DFT results

| Formula | Space group | Case | Theory | Remark | Result |
|---|---|---|---|---|---|
| rhombohedral ordered Zn₀.₅Cd₀.₅Se | R3m | 2 + 2 superlattice | Stillinger-Weber (force field) | - | Voigt–Reuss–Hill shear modulus 29.99 GPa; Young's modulus (Voigt–Reuss–Hill average) 77.16 GPa; ν (Hill average) 0.286; polycrystalline longitudinal elastic wave velocity vl 4.247 km/s; isotropic aggregate VS 2.323 km/s; Debye temperature from elastic constants 263.5 K |
| trigonal Ru₆Co₄CuNi | P3m1 | 1 + 1 superlattice | DFT-HSE06 | - | calculated band gap 0.0 eV |
| Hg2Ge2SeS | Pmm2 | 1 + 1 superlattice | DFT (LDA) | doubtful: it includes the strain energy of another functional's geometry | enthalpy of formation -0.1 eV per atom |
| Sn3Ge3S2Se2Te2 | Pmn21 | 2 + 2 superlattice | DFT-r2SCAN | - | ρ_calc 5.452 g cm⁻³; nearest-neighbor distance averaged over all atoms 2.669 Å; lattice constant a 5.913 Å; lattice constant b 8.197 Å; c-axis length 13.21 Å; average bond length from Ge to its 6 closest atoms 2.974 Å |